{"formula": "monoclinic Li3AgNp2S6", "sg": "C2/m", "xc": "r2SCAN", "electron effective mass [m_e]": 12.00}